Calculated properties

formula; system; method; remark; ¹¹⁵In nuclear quadrupole coupling constant (C_Q) [MHz]
reduced-density amorphous InGaZnO₄ (ρ = 5.53 g cm⁻³); "In atom (bonded to 6 O; 3.86 Å from the defect) at interstitial H (charge +1; as a hydroxyl; nearest metals Ga at 2.4 Å, Ga at 2.5 Å, In at 2.7 Å, Ga at 2.8 Å and In at 3.5 Å)"; LAK on r2SCAN geometries; "such values missed their lab check, which had only other elements; a learned potential made the glass"; 155